Calculated properties

Within rev-vdW-DF2, Ti(CH3CH(CH2)O)(CH3CH(CH3)O) adsorbed on Si/Ti-terminated Ti5Si3(0001) (remark: the program warned about an electronic state) is found to have a Bader net charge Q_ads of -0.60 e, a work function change upon adsorption at one adsorbate per 1.44 nm² of -1.00 eV and a top harmonic vibrational frequency of the adsorbed species of 3015 cm-1.